DFT results

We ran AMSET without the carriers' screening of phonons (r²SCAN's bands fitted to HSE06's, with spin-orbit coupling) on ordered ZnTe0.5S0.5 (space group I-42d) (temperature: 300, bands: hse06, carriers: electrons, doping: 19) and found that its thermoelectric power from AMSET for 10¹⁹ electrons/cm³ at room temperature is -97 uV/K, its AMSET-calculated power factor (PF) at room temperature, maximised over electron concentration is 3.1 μW/(cm K²), its peak n-type thermoelectric power factor S²σ at room temperature along the most favorable axis, from AMSET is 3.1 μW/(cm K²), its thermoelectric power factor (PF) anisotropy ratio, best/worst axis, with electron doping optimised for the best axis (AMSET, T = 300 K) is 1.0 and its maximum figure of merit zT under electron doping at room temperature using an assumed lattice thermal conductivity is 0.08.

When Cu2 Mg1 Si1 Te4 (space group I-42m) (temperature: 300, bands: hse06, carriers: electrons, doping: 19) is calculated with AMSET (r²SCAN's bands fitted to HSE06's, with spin-orbit coupling), the thermoelectric power from AMSET for 10¹⁹ electrons/cm³ at room temperature is -251 uV/K, the AMSET-calculated power factor (PF) at room temperature, maximised over electron concentration is 22.0 μW/(cm K²), the peak n-type thermoelectric power factor S²σ at room temperature along the most favorable axis, from AMSET is 24.8 μW/(cm K²), the thermoelectric power factor (PF) anisotropy ratio, best/worst axis, with electron doping optimised for the best axis (AMSET, T = 300 K) is 1.5 and the maximum figure of merit zT under electron doping at room temperature using an assumed lattice thermal conductivity is 0.51.

We ran AMSET without the carriers' screening of phonons (r²SCAN's bands fitted to HSE06's, with spin-orbit coupling) on lithium borocarbide (space group P63/mmc) and found that its thermoelectric power from AMSET for 10¹⁹ electrons/cm³ at room temperature is -275 uV/K and its Fröhlich scattering rate for electrons in the pristine material at room temperature is 4.8 per ps.

When Ga1 La1 Se2 (space group R-3m) (temperature: 300, bands: hse06, carriers: electrons, doping: 19) is calculated with AMSET without the carriers' screening of phonons (r²SCAN's bands fitted to HSE06's, with spin-orbit coupling), the thermoelectric power from AMSET for 10¹⁹ electrons/cm³ at room temperature is -337 uV/K, the AMSET-calculated power factor (PF) at room temperature, maximised over electron concentration is 6.6 μW/(cm K²), the peak n-type thermoelectric power factor S²σ at room temperature along the most favorable axis, from AMSET is 7.8 μW/(cm K²), the thermoelectric power factor (PF) anisotropy ratio, best/worst axis, with electron doping optimised for the best axis (AMSET, T = 300 K) is 1.9 and the maximum figure of merit zT under electron doping at room temperature using an assumed lattice thermal conductivity is 0.16.